{"compound": "Pd2BaAs2", "space_group": "No. 123", "method": "phonons alone in r²SCAN, at 300 K", "mean free path of electrons at 300 K in r2SCAN [nm]": 9.1}
{"compound": "Hf2TcIr", "space_group": "Fm-3m", "method": "phonons alone in r²SCAN, at 300 K", "mean free path of electrons at 300 K in r2SCAN [nm]": 55.0}
{"compound": "BiSc2As", "space_group": "No. 166", "method": "phonons alone in r²SCAN, at 300 K", "mean free path of electrons at 300 K in r2SCAN [nm]": 18.7}
{"compound": "Sr2Hg", "space_group": "I4/mmm", "method": "phonons alone in r²SCAN, at 300 K", "mean free path of electrons at 300 K in r2SCAN [nm]": 10.2}
{"compound": "Ni6LiSi4", "space_group": "No. 187", "method": "phonons alone in r²SCAN, at 300 K", "mean free path of electrons at 300 K in r2SCAN [nm]": 9.0}
{"compound": "Be2ZrH2", "space_group": "No. 164", "method": "phonons alone in r²SCAN, at 300 K", "mean free path of electrons at 300 K in r2SCAN [nm]": 66.3}
{"compound": "ScCuBe4", "space_group": "Cmmm", "method": "phonons alone in r²SCAN, at 300 K", "mean free path of electrons at 300 K in r2SCAN [nm]": 10.3}
{"compound": "Ra2IrH4", "space_group": "I4/mmm", "method": "phonons alone in r²SCAN, at 300 K", "mean free path of electrons at 300 K in r2SCAN [nm]": 20.9}
{"compound": "PbSc3C", "space_group": "No. 221", "method": "phonons alone in r²SCAN, at 300 K", "mean free path of electrons at 300 K in r2SCAN [nm]": 8.0}
{"compound": "Cu2YbSi2", "space_group": "No. 139", "method": "phonons alone in r²SCAN, at 300 K", "mean free path of electrons at 300 K in r2SCAN [nm]": 15.8}
{"compound": "K2Cd2SnSb", "space_group": "P4mm", "method": "phonons alone in r²SCAN, at 300 K", "mean free path of electrons at 300 K in r2SCAN [nm]": 15.3}
{"compound": "GaRhTh", "space_group": "No. 189", "method": "phonons alone in r²SCAN, at 300 K", "mean free path of electrons at 300 K in r2SCAN [nm]": 3.9}
{"compound": "AgPd2Li3", "space_group": "No. 164", "method": "phonons alone in r²SCAN, at 300 K", "mean free path of electrons at 300 K in r2SCAN [nm]": 28.3}
{"compound": "Pd3Ca2Ge", "space_group": "No. 166", "method": "phonons alone in r²SCAN, at 300 K", "mean free path of electrons at 300 K in r2SCAN [nm]": 16.3}
{"compound": "In5CoY", "space_group": "No. 123", "method": "phonons alone in r²SCAN, at 300 K", "mean free path of electrons at 300 K in r2SCAN [nm]": 14.5}
{"compound": "IrSrGe2", "space_group": "No. 63", "method": "phonons alone in r²SCAN, at 300 K", "mean free path of electrons at 300 K in r2SCAN [nm]": 4.5}
{"compound": "Tl2AuPd3Se", "space_group": "No. 129", "method": "phonons alone in r²SCAN, at 300 K", "mean free path of electrons at 300 K in r2SCAN [nm]": 3.7}
{"compound": "Pt2PdLi3", "space_group": "No. 164", "method": "phonons alone in r²SCAN, at 300 K", "mean free path of electrons at 300 K in r2SCAN [nm]": 28.4}
{"compound": "SnPdSc", "space_group": "No. 216", "method": "phonons alone in r²SCAN, at 300 K", "mean free path of electrons at 300 K in r2SCAN [nm]": 4.5}
{"compound": "IrLi2Si", "space_group": "No. 216", "method": "phonons alone in r²SCAN, at 300 K", "mean free path of electrons at 300 K in r2SCAN [nm]": 9.9}
{"compound": "SnAlCu3", "space_group": "No. 187", "method": "phonons alone in r²SCAN, at 300 K", "mean free path of electrons at 300 K in r2SCAN [nm]": 22.0}
{"compound": "D023-ZrGa3", "space_group": "I4/mmm", "method": "phonons alone in r²SCAN, at 300 K", "mean free path of electrons at 300 K in r2SCAN [nm]": 15.2}
{"compound": "ordered Mg0.4Zn0.6Pt", "space_group": "No. 65", "method": "phonons alone in r²SCAN, at 300 K", "mean free path of electrons at 300 K in r2SCAN [nm]": 31.1}
{"compound": "AlPt4MgSi", "space_group": "No. 123", "method": "phonons alone in r²SCAN, at 300 K", "mean free path of electrons at 300 K in r2SCAN [nm]": 29.7}